| Compound | Symmetry | Method | Result |
|---|---|---|---|
| monoclinic RbSrNbO4 | P2_1/m | HSE06 | computed band gap E_g 5.63 eV |
| trigonal PtAu2Sb6 | P-31m | r2SCAN+rVV10 | average Bader volume of Pt 25.7 Å³; average Bader volume of Au 23.5 Å³; average Bader volume of Sb 26.0 Å³ |